First-principles data

Formula, Symmetry, System, Theory, Remark, Result
half-Heusler DyPdBi, -, point defect Sn_{Bi}, HSE06, 4f levels left out, (0/1−) acceptor level above the valence band 0.00 eV; (0/1−) acceptor level below the conduction band 0.24 eV
tetragonal HgP2, "P43212, tetragonal", "point defect C_{P}, site 8b, x/a = 0.02, y/b = 0.02, z/c = 0.63", HSE06, further charges may be stable, (1+/1−) transition level above the valence band 0.16 eV; (1+/1−) transition level below the conduction band 1.66 eV
γ-calcium orthosilicate, "Pnma, orthorhombic", "point defect V_{Ca}, Wyckoff position 4a (0, 0, 0)", HSE06, -, (1−/2−) double acceptor level above the valence band 1.55 eV; (1−/2−) double acceptor level below the conduction band 4.40 eV
tetragonal BaAg2O2, "I41/amd, tetragonal", point defect Ag_{Ba}, HSE06, further charges may be stable, (1−/3−) transition level above the valence band 2.88 eV; (1−/3−) transition level below the conduction band 0.18 eV
2H-molybdenum(IV) telluride, -, point defect I_{Te}, HSE06, -, (1+/0) donor level above the valence band 0.78 eV; (1+/0) donor level below the conduction band 0.43 eV
orthorhombic YPS, "Pnma, orthorhombic", point defect H_{i}, HSE06, -, (1+/0) donor level above the valence band 0.89 eV; (1+/0) donor level below the conduction band 0.01 eV
monoclinic Cd2Si2AsP3, "C2, monoclinic", point defect Nb_{Si}, HSE06, -, (1+/0) donor level above the valence band 0.66 eV; (1+/0) donor level below the conduction band 1.25 eV; (0/1−) acceptor level above the valence band 1.53 eV; (0/1−) acceptor level below the conduction band 0.38 eV
Sc2TeO6, P42/mnm, "C on O's site, site 4f at 0.29 0.29 0", r2SCAN with HSE06 band edges, further charges may be stable, (4+/2+) transition level above the valence band 2.02 eV; (4+/2+) transition level below the conduction band 2.33 eV; (2+/1+) double donor level above the valence band 2.44 eV; (2+/1+) double donor level below the conduction band 1.91 eV; (1+/2−) transition level above the valence band 2.94 eV; (1+/2−) transition level below the conduction band 1.40 eV
tetragonal thulium oxide iodide, "P4/nmm, tetragonal", point defect V_{O}, HSE06, further charges may be stable; 4f levels left out, (2+/1+) double donor level above the valence band 1.47 eV; (2+/1+) double donor level below the conduction band 2.80 eV; (1+/0) donor level above the valence band 2.46 eV; (1+/0) donor level below the conduction band 1.82 eV
monoclinic hafnium zirconate, "Pc, monoclinic", "V_{Hf}-H_{i} associate, ordered alloy", PBE0, -, (1−/3−) transition level above the valence band 2.03 eV
Ba8In8O19, Cm, "C on O's site, site 4b at 0.28 0.39 0.22", r2SCAN with HSE06 band edges, -, (1+/0) donor level above the valence band 1.95 eV; (1+/0) donor level below the conduction band 0.56 eV; (0/2−) transition level above the valence band 2.08 eV; (0/2−) transition level below the conduction band 0.43 eV
4H-carborundum, -, V_{Si}-O_{i} associate, r2SCAN, v_Si–O_i(0) can rearrange into a lower defect; v_Si–O_i can rearrange into a lower defect, (1+/0) donor level above the valence band 0.24 eV; (0/1−) acceptor level above the valence band 1.69 eV
chalcopyrite InGaP2, -, point defect H_{i}, r2SCAN with HSE06 band edges, -, (1+/1−) transition level above the valence band 1.29 eV; (1+/1−) transition level below the conduction band 0.67 eV
beta-barium aluminum pentafluoride, -, "point defect Y_{Ba}, 4e (0.28, 0.23, 0.02)", HSE06, -, (1+/0) donor level above the valence band 8.68 eV; (1+/0) donor level below the conduction band 0.99 eV; (0/1−) acceptor level above the valence band 9.38 eV; (0/1−) acceptor level below the conduction band 0.29 eV
monoclinic BaGa2As2, "P21/c, monoclinic", point defect H_{i}, HSE06, -, (1+/1−) transition level above the valence band 0.91 eV; (1+/1−) transition level below the conduction band 0.82 eV
monoclinic Sr2InNbO6, "P21/c, monoclinic", "point defect N_{O}, 4e (0.19, 0.21, 0.46)", r2SCAN with HSE06 band edges, further charges may be stable, (3+/2+) triple donor level above the valence band 1.37 eV; (3+/2+) triple donor level below the conduction band 3.91 eV; (2+/0) transition level above the valence band 1.70 eV; (2+/0) transition level below the conduction band 3.57 eV; (0/1−) acceptor level above the valence band 1.92 eV; (0/1−) acceptor level below the conduction band 3.35 eV
monoclinic BaZn2(PO4)2, "P21/c, monoclinic", "point defect N_{O}, 4e (0.23, 0.08, 0.8)", HSE06, -, (1+/0) donor level above the valence band 0.97 eV; (1+/0) donor level below the conduction band 5.14 eV; (0/1−) acceptor level above the valence band 2.85 eV; (0/1−) acceptor level below the conduction band 3.26 eV
La3SbS6, Cmc21, S on Sb's site, r2SCAN+rVV10 with HSE06 band edges, further charges may be stable, (0/1−) acceptor level above the valence band 0.71 eV; (0/1−) acceptor level below the conduction band 1.28 eV
monoclinic LiPrO2, "P21/c, monoclinic", point defect Pr_{Li}, HSE06, 4f levels left out, (2+/1+) double donor level above the valence band 4.04 eV; (2+/1+) double donor level below the conduction band 0.91 eV; (1+/0) donor level above the valence band 4.31 eV; (1+/0) donor level below the conduction band 0.65 eV; (0/1−) acceptor level above the valence band 4.55 eV; (0/1−) acceptor level below the conduction band 0.41 eV
rhombohedral tetraboron carbide, -, "point defect Si_{C}, Wyckoff position 3a (0, 0, 0)", DD-RSH-CAM, -, (2+/1+) double donor level above the valence band 0.06 eV; (2+/1+) double donor level below the conduction band 2.61 eV; (1+/0) donor level above the valence band 0.75 eV; (1+/0) donor level below the conduction band 1.91 eV
h-boron nitride, "P63/mmc, hexagonal", point defect N_{i}, DD-RSH-CAM, -, (1+/0) donor level above the valence band 1.37 eV; (1+/0) donor level below the conduction band 5.37 eV; (0/1−) acceptor level above the valence band 2.98 eV; (0/1−) acceptor level below the conduction band 3.75 eV; (1−/3−) transition level above the valence band 4.35 eV; (1−/3−) transition level below the conduction band 2.39 eV
orthorhombic BaSr2O3, "Immm, orthorhombic", point defect V_{Ba}, HSE06, -, (1+/1−) transition level above the valence band 0.28 eV; (1+/1−) transition level below the conduction band 3.64 eV; (1−/2−) double acceptor level above the valence band 0.69 eV; (1−/2−) double acceptor level below the conduction band 3.24 eV
cubic Mg3ZnO4, "Pm-3m, cubic", point defect Li_{Mg}, r2SCAN with HSE06 band edges, -, (0/1−) acceptor level above the valence band 0.09 eV; (0/1−) acceptor level below the conduction band 4.12 eV
β-trisilicon tetranitride, -, C_{Si}-O_{i} associate, PBE0, C_Si–O_i(-4) can rearrange into a lower defect; some electrons of C_Si–O_i(-4) may be the host's own; C_Si–O_i(-4) may not be converged; some electrons of C_Si–O_i(-6) may be the host's own; C_Si–O_i(-6) may not be converged; C_Si–O_i can rearrange into a lower defect, (4−/6−) transition level above the valence band 6.17 eV